{"formula": "ordered Sn0.5Ge0.5O2", "sg": "I-4m2", "case": "[001] axis strained uniaxially by +1.2%", "xc": "GW (G0W0 from PBE)", "computed bandgap energy [eV]": 2.45}
{"formula": "Mg3PSb", "sg": "P3m1", "xc": "RPBE", "computed bandgap energy [eV]": 0.75}
{"formula": "L12 TiAl3", "xc": "DFT (PBEsol)", "DOS within ~0.2 eV of E_F [states/eV per atom]": 0.579, "mean Fermi speed [10⁵ m/s]": 5.227, "relative energy vs. the C2/m polymorph [meV per atom]": -222.3}
{"formula": "Chevrel phase Mo6LiS8", "xc": "DFT (PBE)", "calculated density [g/cm³]": 5.059, "average nearest-neighbor distance [angstrom]": 2.426, "a-axis lattice constant [angstrom]": 9.365, "c lattice constant [angstrom]": 10.88, "mean distance between the lithium site and the 2 closest atoms [angstrom]": 2.406}
{"formula": "PbMgS2", "sg": "R3m", "xc": "DFT (PBE)", "calculated density [g/cm³]": 4.288, "average nearest-neighbor distance [angstrom]": 2.599, "a-axis lattice constant [angstrom]": 4.134, "c lattice constant [angstrom]": 46.41, "mean distance between the magnesium site and the 4 closest atoms [angstrom]": 2.492}
{"formula": "YTaO4", "sg": "P-4m2", "xc": "DFT (PBEsol)", "remark": "doubtful", "electron effective mass [m0]": 0.65}
{"formula": "WTe2", "case": "sheet, +1.5% uniaxial strain along a shortest lattice vector", "xc": "SCAN", "electron effective mass [m0]": 0.27}
{"formula": "HgZnBiCl", "sg": "P3m1", "xc": "DFT (PBEsol)", "DOS within ~0.2 eV of E_F [states/eV per atom]": 0.239, "mean Fermi speed [10⁵ m/s]": 4.259}
{"formula": "YNbO4", "sg": "P2/c", "xc": "DFT (PBEsol)", "electron effective mass [m0]": 1.78}
{"formula": "TlAlCl4", "sg": "I4/mcm", "xc": "DFT (PBE)", "cell volume per atom [Å³ per atom]": 27.0}
{"formula": "Cd2SnSiN4", "sg": "Pc", "case": "lattice parameters set to Zn2SnSiN4 values", "xc": "DFT (PBE)", "electron effective mass [m0]": 0.20}
{"formula": "Ti4NbN5", "sg": "I4/m", "case": "+1.5% biaxial strain in the (001) plane", "xc": "GFN1-xTB (tight binding)", "cell volume per atom [Å³ per atom]": 8.7}
{"formula": "Sn5SbAs6", "sg": "Cm", "xc": "DFT (PBE)", "a-axis lattice constant [angstrom]": 7.304, "lattice constant b [angstrom]": 12.05, "c lattice constant [angstrom]": 7.868, "calculated density [g/cm³]": 6.157, "average nearest-neighbor distance [angstrom]": 2.708, "conventional unit-cell parameter β [deg]": 114.9}
{"formula": "SrInCrO4", "sg": "Pnma", "xc": "r2SCAN meta-GGA", "magnetic moment [μB/atom]": 0.00}
{"formula": "MgReSbBi", "sg": "I4/mmm", "xc": "PW91", "cell volume per atom [Å³ per atom]": 23.5}
{"formula": "Ge2Y2Te5", "sg": "P-3m1", "case": "-1.5% biaxial strain in the (0001) plane", "xc": "HSE06@PBE", "computed min. direct gap [eV]": 1.303}